Computed values

PBEsol gives the band of the rock of CH3 bonded to N (mixed with the antisymmetric deformation of CH3 bonded to N; the highest in wavenumber of 4 such; one mode per cell) at the reacting site after the step N-H* + SiMe3(NMe2) → N-SiMe2(NMe2)* + CH4 on (0001)-oriented β-Si3N4 with 6.0 NH2 and 6.0 NH surface species per nm² (1.5 nm² supercell) (remark: not checked against measurements; the product may have lower forms; rough, from few k-points) a per-cell infrared absorption intensity summed over x and y in the surface plane of 53 km/mol.
ωB97M-V//ωB97X-D3(BJ) predicts that gaseous C2F5Br (name: bromopentafluoroethane) has an energy of the relaxed cation relative to the cation at the neutral geometry of -0.44 eV.
ωB97M(2)//PBE0-D3(BJ) gives the gas-phase reaction Zn(OEt)2 + H2S → Zn(OEt)(SH) + EtOH (remark: not checked against measurements; the reactants first form a complex; the barrier from the reactants' complex may be much higher) an enthalpy of activation at 298 K (one step, relative to separated reactants) of -15.6 kJ mol⁻¹.
PBEsol + Boltzmann transport with a constant mean free path predicts that NiSi2P3 [Imm2, No. 44] (r²SCAN geometry, a < c < b setting) (remark: the same calculation in r2SCAN missed its lab check; so anisotropic that a polycrystal's value can lie far from the mean) has an ordinary low-field Hall coefficient RH for B ∥ a at 295 K (negative for electrons) of 35.6 ×10⁻¹⁰ m³/C, an ordinary low-field Hall coefficient RH for B ∥ b at 295 K (negative for electrons) of 7.55 ×10⁻¹⁰ m³/C, a low-field ordinary RH (295 K, H ∥ c) of 6.64 ×10⁻¹⁰ m³/C and a 295 K ordinary Hall coeff. (low field, avg. over directions, − for electrons, + for holes) of 16.6 ×10⁻¹⁰ m³/C.
rev-vdW-DF2//r²SCAN+rVV10 predicts that the reaction SiH2Cl2(g) → SiHCl2* + H* (dissociative adsorption; SiHCl2 goes to the Si atom and H to the C atom) at an atom of a step's edge and the lower terrace's nearest (bare Si and bare C) on otherwise H-terminated 4H-SiC(000-1) with bilayer steps (surface cell area 2.62 nm²) (remark: not checked against measurements) has an adsorption energy before reaction (negative if bound) of -0.38 eV and a reaction energy from separated reactants to product of -3.52 eV.
optB88-vdW//rev-vdW-DF2 predicts that CCH2CHC* → CCHCHC* + H* on Ru(0001) (remark: the same calculation in rev-vdW-DF2 missed its lab check) has an ETS − EIS, with the adsorbed reactant as initial state of 0.46 eV.
PBEsol + Landauer transport gives the bcc W(110) / 1 atomic plane of rock-salt TiN(001) / bcc W(110) junction (stack listed bottom to top, 15:12:15 surface unit cells, maximum strain 2.2%, twist between close-packed rows of successive crystals 8° then 8°) (remark: the same calculation in r2SCAN missed its lab check on sharp joins of pure metals; an idealized interface; a layer is distorted or partly rebuilt; a lower structure may exist) a RA product of 1.90 fΩ m², an electron reflection coefficient R (mean) of 62.7 % and a Landauer–Büttiker conductance per unit area of 0.3304 ×10¹⁵ S/m².
a collision-limit estimate on CCSD(T)//PBE0-D3(BJ) predicts that the gas-phase reaction [ZnMe(OMe)]2 → 2 ZnMe(OMe) (remark: not checked against measurements) has a log10 of the upper-bound first-order rate constant (s⁻¹) in the high-pressure limit at 200 °C of -0.9, a log10 of the upper-bound first-order rate constant (s⁻¹) in the high-pressure limit at 300 °C of 2.4 and a log10 of the upper-bound first-order rate constant (s⁻¹) in the high-pressure limit at 400 °C of 4.7.